Simulation summary

With HSE, we obtain for Cs2InP (cesium indium phosphide) [Amm2] a formation energy of -0.28 eV/atom.